First-principles data

GeSnC2 (P3m1); rev-vdW-DF2; enthalpy of formation 0.94 eV per atom
tetragonal Au2CuIn (#123); LDA (remark: doubtful: it includes the strain energy of another functional's geometry); enthalpy of formation -0.07 eV per atom
cubic In3GaN4 (#215); PET-OMat-S (machine-learned potential); enthalpy of formation -0.07 eV per atom
rhombohedral yttrium orthoaluminate (YAlO3) (#167); r2SCAN (remark: doubtful: it includes the strain energy of another functional's geometry); enthalpy of formation -3.67 eV per atom [observed: YAlO3 (perovskite, Pnma): formation enthalpy = -1813.4 kJ/mol (298 K)]